Calculated properties

NiI<sub>2</sub>(ads) → NiI(ads) + I(ads) on Si-terminated NiSi<sub>2</sub>(111) by rev-vdW-DF2 => Ni-I distance in the transition state (breaking bond) 3.33 Å, magnitude of the transition state's imaginary frequency (rigid slab) 79 cm-1, net Bader charge on the adsorbate in the transition state -0.74 e, zero-point correction to the forward barrier -0.01 eV